Simulation summary

PdAgF4, slab cut parallel to the (100) plane, ~11 Å thick ({110} of the parent tetragonal lattice), outermost F replaced by Cl | HSE06 | workfunction 6.2 eV